[r2SCAN+rVV10] TaCl5 adsorbed on a freestanding MoS2 monolayer with one S vacancy per 16 top-layer S sites, 0.72 intact molecules per nm²: d_min(Ta_ads-S_surf) = 3.38 angstrom, largest adsorption-induced change in Ta-Cl bond length = 0.049 angstrom